{"compound": "barium strontium titanium oxide (BaSr₂Ti₃O₉)", "space_group": "#123", "system": "(100) biaxial strain, ε = +1%", "method": "LDA+U", "volume [Å3/atom]": 12.1}